Compound; Space group; Case; Theory; Remark; Result
rhombohedral ScCdInO₄; R3m, rhombohedral; -; DFT (LDA); -; volume 13.2 Å³ per atom
wurtzite BP (101̄0) surface; -; 5.5 Å film; DFT-PBEsol; -; ionization potential (IP) 5.42 eV
triclinic InAlAs₂; P1, triclinic; Mg-on-In substitution (site 2 of 3), 1 in 6; DFT-PBEsol; -; "theoretical width of the largest electronic gap close to EF 0.614 eV; theoretical E_gap (HOMO-LUMO) 0.000 eV"
orthorhombic AlGa₂PAs₂ (100) surface; Imm2, orthorhombic; 8.0 Å film; DFT-PBE; -; EA 4.05 eV
NiAs-type NiSe; -; Fe-on-Ni substitution, 1 in 16; MACE-MPA-0 (machine-learned potential); -; energy of substitution 0.26 eV
tetragonal Be₂Cd₃S₄Te; I4̄m2, tetragonal; -; DFT-PBEsol; -; "cell parameter a 3.875 Å; c lattice constant 28.77 Å; volumetric mass density 4.698 g/cm^3; nearest-neighbor distance averaged over all atoms 2.344 Å; smallest interatomic separation 2.194 Å"
monoclinic Ge₂SnN₄; Pm, monoclinic; -; DFT-PBEsol; -; volume 13.6 Å³ per atom
Bi2Ru2O7; I41/amd; neutral Bi-on-Ru antisite, 44-atom cell, from the pure elements; MACE-MPA-0+D3(BJ) (machine-learned potential); -; formation enthalpy 0.49 eV
GeSc2SeTe3; Imm2; -; DFT-r2SCAN; -; volume 28.0 Å³ per atom
AlCu; -; (101̄0) thin film, about 7 Å thick ({211} on the underlying cubic axes), with Ag for the outermost Cu; DFT-PBE; -; work function Φ 4.29 eV
cubic Al₃Pb; Pm3̄m, cubic; -; DFT-PBE; -; volume 21.5 Å³ per atom
trigonal MnFeTe₂; P3̄m1, trigonal; -; MACE-MPA-0 (machine-learned potential); -; volume 20.8 Å³ per atom
rhombohedral MgZnSn₂O₆; R3, rhombohedral; neutral vacancy on the O sublattice (site 1 of 2), 40-atom cell, from the pure elements; MACE-MPA-0 (machine-learned potential); -; formation enthalpy 4.30 eV
TiAg; P4/nmm; (110) surface, 4.0 Å film; DFT (LDA); -; surface formation energy 1.88 J/m^2
VTaO4; Cmmm; (010) surface, 13.5 Å film; DFT-PBE; -; "nearest-neighbor distance averaged over all atoms 1.973 Å; height difference between the highest and lowest nuclei in the film 12.81 Å; smallest interatomic separation 1.927 Å"
tetragonal BaPbCaWO₆; I4̄, tetragonal; -; vdW-DF2; -; theoretical bandgap 2.53 eV
monoclinic YInHf₂O₇; C2, monoclinic; -; SevenNet-0 (machine-learned potential); -; E_form -3.05 eV atom⁻¹
monoclinic YNbO₄ (001) surface; P2/c, monoclinic; 10.5 Å film; BLYP; -; EA 3.56 eV
orthorhombic W₂TaMo; Ama2, orthorhombic; -; DFT-PBEsol; -; volume 16.4 Å³ per atom
Zn4CdHgS6; Pm; -; DFT-PBEsol; -; "volumetric mass density 5.039 g/cm^3; nearest-neighbor distance averaged over all atoms 2.354 Å; cell parameter a 6.785 Å; b-axis length 3.887 Å; c lattice constant 9.583 Å; β angle of the conventional unit cell 90.51 degrees"
triclinic MgZnH₄Se₂O₁₀; P1̄, triclinic; -; DFT-PBE; -; E_form -1.15 eV atom⁻¹
monoclinic Sn₂Si₃Ge₅; Cm, monoclinic; -; DFT-PBE; -; "cell parameter a 13.63 Å; b-axis length 4.124 Å; c lattice constant 10.11 Å"
monoclinic MgZnO₂; Cm, monoclinic; Ga-on-Zn substitution, under -1.5% of biaxial strain in the (10-10) plane ({211} on the underlying cubic axes), 1 in 9; SevenNet-l3i5 (machine-learned potential); -; energy of substitution -0.46 eV
orthorhombic CoNi₃Si₈; Fmmm, orthorhombic; neutral Ni-on-Si antisite defect, 24-atom cell; DFT-PBE; -; "average outward displacement of the defect's nearest neighbors 0.144 Å; largest host-atom relaxation distance 0.209 Å"
trigonal W₂Se₃Te; P3̄m1, trigonal; -; rVV10; -; "cell parameter a 3.411 Å; c lattice constant 26.95 Å"
triclinic CsKAs₂F₁₂; P1̄, triclinic; -; DFT (LDA); doubtful: it includes the strain energy of another functional's geometry; E_form -2.58 eV atom⁻¹
monoclinic SnGeTeSe; Cm, monoclinic; -; PW91; doubtful: it includes the strain energy of another functional's geometry; mixing energy relative to SnGeTe₂ and SnGeSe₂ in the Cm structure 12.05 meV atom⁻¹
monoclinic TaNb₃Se₈; P2/m, monoclinic; neutral vacancy on the Se sublattice (site 3 of 4), 24-atom cell; DFT-r2SCAN; -; "average outward displacement of the defect's nearest neighbors 0.341 Å; largest host-atom relaxation distance 0.388 Å"
orthorhombic Sr₂CuO₃ (001) surface; Immm, orthorhombic; 19.0 Å film; DFT-PBE; -; "nearest-neighbor distance averaged over all atoms 2.151 Å; height difference between the highest and lowest nuclei in the film 16.57 Å; smallest interatomic separation 1.945 Å"
Pt3Se4Te2; C2/m; (010) surface, 5.8 Å film; r2SCAN+rVV10; -; work function Φ 5.52 eV
SnSi4C; P3m1; neutral Sn-on-Si antisite (next to 1 Si and 3 Sn), under -1.6% of biaxial strain in the (0001) plane (on the ordered crystal's own axes), 24-atom cell, from the pure elements; DFT-PBEsol; doubtful; formation enthalpy 0.52 eV
NbCo3; P63/mmc; W substituting for Nb, 1 in 6; DFT-PBE; -; energy of substitution 0.28 eV